First-principles data

Within TASK, H_i near the a-ZrO₂/a-SiO₂ interface (1.3 Å into the amorphous SiO2 from interface 1, bonded to 1 O at charge +1, bonded to 1 Si at charge -1) (remark: one site in one model; a metastable level in HSE06; the H stays a proton, with its electrons on the stack's own atoms; its depth differs with its charge; the same calculation in HSE06 missed its lab check) is found to have a transition level above valence band of amorphous ZrO2 (0/-1) of 1.42 eV. V_O near the a-ZrO₂/a-Al₂O₃ interface (1.1 Å into the amorphous Al2O3 from interface 2, at a site bonded to 2 Al + 1 Zr) was studied in TASK (remark: one site in one model; a metastable level in HSE06; a lower structure may be missing; the same calculation in HSE06 missed its lab check), where its transition level above valence band of amorphous ZrO2 (+2/+1) equals 3.84 eV.